According to r2SCAN with half a core hole, an O atom (neighbours Ga at 1.90 Å (which has 6 O), In at 2.03 Å (4 O), In at 2.09 Å (6 O)) in amorphous InGaZnO4 (defect-free, quenched sample 4, 1 eV broadening, energy scale calibrated to ZnO's measured peak) (remark: such values missed their lab check; a learned potential made the glass) has an onset of the O K-edge absorption (where the cross-section reaches 0.25 Mb) of 531.37 eV, a centroid of the O K-edge absorption (over 528 to 548 eV) of 539.00 eV, a peak energy of the O K-edge absorption (1st of 4 peaks) of 533.1 eV, a peak energy of the O K-edge absorption (2nd of 4 peaks) of 535.4 eV, a peak energy of the O K-edge absorption (3rd of 4 peaks) of 540.8 eV and a peak energy of the O K-edge absorption (4th of 4 peaks) of 547.3 eV.